Simulation summary

When ordered Cs0.5Rb1.5S (P-4m2) is calculated with vdW-DF-C09, the hole conductivity effective mass (directional harmonic mean) is 2.027 m0, the Voigt–Reuss–Hill shear modulus is 6.46 GPa, the E_Hill is 17.60 GPa, the elastic constant C11 is 29.35 GPa and the elastic constant C12 is 19.91 GPa. We ran MACE-MPA-0 (machine-learned potential) on Zr5IrGa2 (I4/mmm) and found that its elastic constant C44 is 39.50 GPa, its Poisson's ratio (Voigt–Reuss–Hill average) is 0.384, its speed of sound (longitudinal, polycrystalline) is 4.484 km s⁻¹, its isotropic aggregate VS is 1.945 km s⁻¹ and its Debye characteristic temperature from elastic data is 243.5 K. When MAX-phase V2GaC is calculated with MACE-MPA-0 (machine-learned potential), the Voigt–Reuss–Hill shear modulus is 95.08 GPa, the E_Hill is 241.7 GPa, the elastic constant C11 is 325.4 GPa, the elastic constant C12 is 119.9 GPa, the elastic constant C13 is 126.2 GPa and the elastic constant C33 is 214.9 GPa. When Li4RhAg3 (R-3m) is calculated with DFT (PBEsol), the mean atomic volume is 14 Å^3/atom.